Relaxed structures from a DFT study of these cases:
- (2,4-dimethylpentadienyl)(ethylcyclopentadienyl)ruthenium adsorbed on bare Co(0001)
- the reaction Ru(EtCp)(dmpd) → C14H19Ru* + H* (by C-H scission; Ru(EtCp)(dmpd) = (2,4-dimethylpentadienyl)(ethylcyclopentadienyl)ruthenium) on bare Co(0001)
- the reaction Ru(EtCp)(dmpd) → Ru(EtCp)* + dmpd* (Ru(EtCp)(dmpd) = (2,4-dimethylpentadienyl)(ethylcyclopentadienyl)ruthenium) on bare Co(0001)

They can include metastable forms and reference structures, such as a clean host or a free molecule. Learned potentials proposed many of the starting structures, and made any amorphous part.

A slab (C14Co64H20Ru, net moment 114.8 μB), relaxed in r2SCAN+rVV10 with the first 32 atoms held:
99
Lattice="9.8533 0 0 -4.9267 8.5332 0 0 0 27.5" pbc="T T F"
Co 0 1.422 6
Co 2.463 1.422 6
Co 4.927 1.422 6
Co 7.39 1.422 6
Co -1.232 3.555 6
Co 1.232 3.555 6
Co 3.695 3.555 6
Co 6.158 3.555 6
Co -2.463 5.689 6
Co 0 5.689 6
Co 2.463 5.689 6
Co 4.927 5.689 6
Co -3.695 7.822 6
Co -1.232 7.822 6
Co 1.232 7.822 6
Co 3.695 7.822 6
Co 1.232 0.711 8.001
Co 3.695 0.711 8.001
Co 6.158 0.711 8.001
Co 8.622 0.711 8.001
Co 0 2.844 8.001
Co 2.463 2.844 8.001
Co 4.927 2.844 8.001
Co 7.39 2.844 8.001
Co -1.232 4.978 8.001
Co 1.232 4.978 8.001
Co 3.695 4.978 8.001
Co 6.158 4.978 8.001
Co -2.463 7.111 8.001
Co 0 7.111 8.001
Co 2.463 7.111 8.001
Co 4.927 7.111 8.001
Co 0.002 1.437 10.044
Co 2.45 1.419 10.04
Co 4.912 1.431 10.045
Co 7.386 1.43 10.024
Co 1.222 7.811 10.034
Co 3.696 7.818 10.032
Co -1.25 3.579 10.07
Co 1.224 3.563 10.064
Co 3.69 3.562 10.064
Co 6.146 3.568 10.073
Co -2.473 5.685 10.136
Co -0.016 5.682 10.1
Co 2.455 5.675 10.068
Co 4.932 5.685 10.095
Co -3.693 7.806 10.073
Co -1.253 7.811 10.068
Co 3.68 0.717 11.948
Co 6.16 0.697 11.918
Co 8.628 0.725 11.916
Co 2.482 7.111 11.945
Co 1.229 0.706 11.97
Co 2.48 2.829 11.953
Co 4.9 2.836 12.016
Co 7.39 2.836 11.961
Co -0.02 2.866 11.984
Co 1.235 4.948 12.033
Co 3.683 4.992 12.033
Co 4.919 7.114 12.005
Co 0.001 7.159 11.969
Co 6.14 4.945 12.15
Co -1.207 5.037 12.143
Co -2.495 7.085 12.124
C 6.293 3.46 13.621
H 7.143 2.688 13.735
H 5.39 2.824 13.848
C -0.218 4.458 13.814
H 0.843 4.736 14.007
H 0.451 7.058 14.044
H -0.425 3.455 14.208
C -1.141 5.54 14.157
Ru 5.633 6.374 14.299
H 2.757 7.519 14.263
H -0.202 0.797 14.354
H 2.568 1.091 14.555
C -0.451 6.81 14.632
H -1.118 7.671 14.619
C 6.395 4.396 14.781
C -2.399 5.351 14.916
C 3.659 7.436 14.856
C 4.692 8.411 14.925
H 1.514 2.165 15.465
C 2.308 1.421 15.566
H -0.097 6.659 15.663
C 3.97 6.388 15.767
H 4.788 3.526 15.948
H -2.251 5.681 15.949
C -4.199 7.996 15.891
H 3.181 1.919 15.992
C 5.857 3.732 16.037
H 3.362 5.52 15.969
H 6.362 2.765 16.165
C 1.874 0.253 16.438
C 5.187 6.753 16.418
H -2.209 8.113 16.618
H 6.029 4.307 16.943
H 5.673 6.211 17.212
H 1.579 0.627 17.427
